{"compound": "Pt", "space_group": "Fm-3m", "system": "(335) surface, unreconstructed, vicinal to (111)", "method": "r2SCAN+rVV10 on rescaled PBEsol geometries", "remark": "not checked against measurements; run without spin, though a magnetic state lies lower", "E_vac − E_F [eV]": 5.7, "experiment": "Pt (Fm-3m): work function = 5.4 eV"}